First-principles data

According to PBEsol, RuGe3O8 [Immm, No. 71] has an average volume per atom of 9.7 Å³ per atom.

According to PBEsol, Pt5Zn3 [Cmmm] has an average volume per atom of 14.3 Å³ per atom.